Simulation summary

Calculations on YCaP2 (R-3m) with r²SCAN, for the best-conducting or the mean polarisation (remark: above a zero of ε1 at 1.47 eV that is too damped to count) yield a lowest plasmon energy for the most conductive or the average polarisation of 15.83 eV.